Simulation summary

| crystal | space group | case | method | remark | result |
|---|---|---|---|---|---|
| RuTi | Pm-3m | point defect Sc_{Ru} | optB86b-vdW on r2SCAN geometries | not checked against measurements; may not be converged with the cell's size | dissolution energy of Sc with elemental bulk Sc and Ru as reference states 2.48 eV |
| HfF4 (100) | - | ligand transfer F* + HBr → Br* + HF, which hands Br to a top Hf atom (originally bonded to 6 F), periodic surface cell, 1.52 nm² in area | rev-vdW-DF2//r2SCAN+rVV10 | not checked against measurements | ΔE of the deepest bound state found vs. the separated reactants -0.52 eV; ΔE_reaction, most strongly bound state found to noninteracting products 0.80 eV |
| bixbyite In2O3 | - | point defect Cd_{In}, charge 0, spin 1/2, on the In site with 6 O at a mean 2.19 Å, about C2 symmetry, nucleus: O with 1 Cd at 2.14 Å and 3 In at 2.19 to 2.24 Å, with the most spin, mean of 2 alike | DD-PBE0 on HSE06 geometries | - | ¹⁷O isotropic hyperfine coupling constant -28.4 MHz; anisotropic ¹⁷O hyperfine coupling constant b (A∥ = a + 2b) -41.0 MHz; ¹⁷O quadrupole coupling constant -5.13 MHz; net unpaired spin inside the atomic Voronoi polyhedron 0.249 electrons |
| Sn at the Σ3 (111)[1-10] symmetric tilt grain boundary in bcc W | - | substituting for W, 2.87 solute atoms per nm² | r2SCAN + Landauer transport | this method missed its lab check on pure metals' clean boundaries; may not be converged | impurity-induced excess boundary resistance (resistance × area) 0.2 fΩ m²; areal resistance 1.67 fΩ m²; mean electron reflectance 58.6 %; G/A (Landauer) 0.3499 ×10¹⁵ S/m² |
| O vacancy with added H and NH2 near the interface of SiO2 on Si(001) (model 2) | - | 0.8 Å on the silicon side of interface no. 1 | r2SCAN | one site in one model; a lower structure may be missing; not checked against measurements | passivation reaction energy (negative = exothermic) with H2 and N2 molecules as reservoirs, EF at mid-gap of Si -0.86 eV; passivation reaction energy (negative if exothermic) from NH3 (Fermi level at mid-gap of Si) 0.13 eV |
| H-terminated Si0.5Ge0.5(100)-(2×1) with one H per dimer atom | - | etch step (*Ge)(*Si)Ge(OH)2 + H2O(g) → (*Si)Ge(OH)3 + *GeH (H2O breaking the Ge-Ge back bond; once the site has reacted with 1 H2O), Ge centre, initial d(Ge–O) = 1.79, 1.80 Å, d(Ge–Si) = 2.40 Å, d(Ge–Ge) = 2.44 Å, breaking the bond initially 2.44 Å long, 1.22 nm² cell | r2SCAN+rVV10 | not checked against measurements; one random arrangement of the alloy | reactant adsorption energy (negative if bound) -0.52 eV; ΔE (separated reactants → product) 0.23 eV |
| amorphous GeSe with one added Ir atom | - | Fermi energy at midgap | r2SCAN+rVV10 on r2SCAN geometries | not checked against measurements; a learned potential made the glass | charge state with the lowest formation energy 1 e |
| B on the Si site at the coincidence interface between tetragonal MoSi2(110) and N-terminated TaN(0001) in the WC structure | - | interfacial solute density of one atom per 0.71 nm², 4:9 surface cells in coincidence at 0.1°, TaN side strained by 2.8% and 2.5% | r2SCAN | this method missed its lab check; an idealized interface, with no sites tried inside the TaN; the host has moments that may be an artifact; the fracture surfaces are metastable | Rice-Wang embrittlement energy per solute atom, signed negative for embrittlers and positive for cohesion enhancers, solute ending up on the MoSi2 fracture surface -0.30 eV; change in work of separation per unit area, solute on the MoSi2 fracture surface -0.07 J/m2 |
| outward diffusion of B at the stepped Rh(211) surface | - | 1.4 B atoms/nm², from its most stable site up to 2.15 Å deep to that on the surface | BEEF-vdW + harmonic transition-state theory on rescaled rev-vdW-DF2 geometries and vibrations | not checked against measurements | lg(k/s⁻¹) at 200 °C 7.8; lg(k/s⁻¹) at 300 °C 8.8; lg(k/s⁻¹) at 400 °C 9.4 |
| β-Si3N4 | - | nearest-neighbor O_{N}–B_{Si} pair, N site with 3 Si ligands, mean bond length 1.73 Å, net spin moment 0 μB when the charge is 0 and 1 μB when it is -1 | HSE06 | one charge is never the lowest (negative U) | generalized coordinate change ΔQ, charge states 0/-1 1.35 amu^½ Å; largest atomic displacement between the 0 and -1 charge states 0.34 Å |
| InAlP2 | P-4m2 | point defect C_{In}, dopant-favourable growth limit, (Δμ_C, Δμ_In) = (0, -0.76) eV with respect to the elements | r2SCAN with HSE06 band edges | not checked against measurements | defect formation energy ΔHD,q (q = +1, EF = EV) 2.92 eV; defect formation energy ΔHD,q (q = 0, EF = EV) 4.18 eV; defect formation energy ΔHD,q (q = -1, EF = EV) 5.74 eV; defect formation energy ΔHD,q (q = -2, EF = EV) 8.14 eV; energy of defect formation with the Fermi level at the gap centre 4.05 eV |
| Mg3CdTe4 | P-43m | point defect Ru_{Mg}, ordered alloy | HSE06 | - | highest thermodynamically stable charge state 2 e; lowest thermodynamically stable charge state -1 e |